formula & space group & system & functional & remark & result \\
\hline
PbCdZn₂O₄ & P4mm & - & rev-vdW-DF2 & doubtful & atomic volume 15.3 Å^3/atom \\
MoWS₂Se₂ & P6̄m2 & +0.75% [11̄00] uniaxial strain & PET-MAD-S 1.6+D3(BJ) (machine-learned potential) & - & energy difference ΔE with respect to the unstrained lattice 0.764 meV per atom; uniaxial normal stress (compression negative) 1.609 GPa \\
MnFe2CoB2 & Cmm2 & - & SevenNet-l3i5 (machine-learned potential) & - & E_form -0.35 eV/atom \\
As & Pm3̄m & - & WC & doubtful & electronic DOS in a window of about ±0.2 eV centered on the Fermi energy 0.403 states/eV per atom \\